## Hf1 N3 Ta1 Zr1 [P21/m]
revTPSS results
remark: doubtful: it includes the strain energy of another functional's geometry
E_f: -1.6 eV per atom

## germanium(IV) sulfide-II
SevenNet-l3i5 (machine-learned potential) results
E_f: -0.3 eV per atom
experimental value: GeS2 (phase not stated): formation enthalpy = -125.4 kJ/mol (298 K)

## Al2 In3 N6 Sc1 [P31m]
r²SCAN results
E_f: -0.8 eV per atom

## TaGe [I-4m2]
r2SCAN+SOC results
remark: doubtful: it includes the strain energy of another functional's geometry
E_f: 0.3 eV per atom

## Ni3 Sn1 [Fm-3m]
PW91 results
E_f: -0.1 eV per atom
experimental value: Ni3 Sn1 (P63/mmc): formation enthalpy = -97.3 kJ/mol (298 K)

## Ba1 Hf1 Nb1 O6 Sr1 [F-43m]
MACE-MPA-0 (machine-learned potential) results
E_f: -3.2 eV per atom

## Ga1 Se1 Te1 Tl1 [Cm]
PET-MAD-S 1.6 (machine-learned potential) results
remark: doubtful: it includes the strain energy of another functional's geometry
E_f: -0.3 eV per atom

## W4SSe7 [P3m1]
PBE+D3(BJ) results
E_f: -0.6 eV per atom

## Sn2SSe3 [P3m1]
PBE+D3(BJ) results
E_f: -0.4 eV per atom

## O6 P1 Pb2 Sb1 [Fm-3m]
GGA-PBE results
E_f: -1.2 eV per atom

## Mo1 O4 Zr1 [P21]
r2SCAN+rVV10 results
remark: doubtful: it includes the strain energy of another functional's geometry
E_f: -2.8 eV per atom

## Al4 As3 In3 P4 [R3m]
PBE+D3(BJ) results
remark: doubtful: it includes the strain energy of another functional's geometry
E_f: -0.3 eV per atom

## Bi2 Sb1 Sc1 Te6 [R3m]
PBE+D3(BJ) results
E_f: -0.4 eV per atom

## Ge1 O8 Si2 Sn1 [P-4m2]
SevenNet-0 (machine-learned potential) results
E_f: -2.1 eV per atom

## InAl3O6 [Cm]
DFT-LDA results
remark: doubtful: it includes the strain energy of another functional's geometry
E_f: -2.9 eV per atom

## Cu1 Mg1 Zn1 [Imma]
GGA-PBEsol results
E_f: -0.2 eV per atom

## As2 Ga3 P1 [Imm2]
PET-OMat-S (machine-learned potential) results
E_f: -0.4 eV per atom

## ordered Na0.25K0.75H [Pmmm]
DFT-LDA results
E_f: -0.4 eV per atom

## B4 P1 Sb3 [Amm2]
GGA-PBE results
E_f: 0.3 eV per atom

## Mo1 Re1 Te4, atomically thin sheet
r2SCAN+rVV10 results
remark: doubtful: it includes the strain energy of another functional's geometry
E_f: 0.0 eV per atom

## Fe4 Pd13 Y6 [Im-3m]
GGA-PBE results
E_f: -0.6 eV per atom

## Mg2 O4 S2 Sn1 Zr1 [I4/m]
MACE-MPA-0 (machine-learned potential) results
E_f: -1.7 eV per atom

## Ba1 O7 V3 [Pmmn]
PBE+U results
E_f: -2.7 eV per atom

## Al1 B1 N2 [Amm2]
rev-vdW-DF2 results
E_f: -0.9 eV per atom

## MgAgHgSn [F-43m]
GGA-PBE results
remark: doubtful: it includes the strain energy of another functional's geometry
E_f: 0.1 eV per atom

## PbSrHfZrO6 [F-43m]
DFT-LDA results
E_f: -3.3 eV per atom

## Ir3 La1 [R-3m]
PET-OMat-S (machine-learned potential) results
E_f: -0.5 eV per atom

## Cd2 Hg1 S2 Se1 [P3m1]
GGA-PBE results
E_f: -0.5 eV per atom

## ordered Hf0.5Zr0.5O2 [I-4m2]
GGA-PBE results
E_f: -3.5 eV per atom

## rubidium hexafluorobromate(V) (RbBrF6) [R-3]
GGA-PBE results
remark: doubtful: it includes the strain energy of another functional's geometry
E_f: -1.6 eV per atom

## Hf1 Se8 Sn1 Zr2 [Cm]
PBE+D3(BJ) results
E_f: -1.1 eV per atom

## C2 Hf5 N4 Zr1 [P-3m1]
GGA-PBE results
E_f: -1.6 eV per atom